Q: What does DFT-PBEsol give for a (001)-oriented film of Sn (approx. thickness 9 Å, Si instead of the outermost Sn) (remark: doubtful)?
A: The work function is 4.11 eV.

Q: What does revPBE give for the (100) TaPtSi$_{2}$ surface (space group Pmn2$_{1}$) (7.0 Å thick)?
A: The CBM depth below vacuum is 4.43 eV.

Q: What does DFT-PBEsol give for ordered CsBr$_{0.25}$Cl$_{0.75}$ (space group Im$\bar{3}$m)?
A: The static ε$_{r}$ is 8.7.

Task: estimate the DFT-PBE result for the neutral As$_{P}$ defect in GaAl$_{5}$P$_{2}$As$_{4}$ (space group Cm) (relative to the pure elements, supercell of 36 atoms).
Answer: formation energy E$_{f}$ 0.26 eV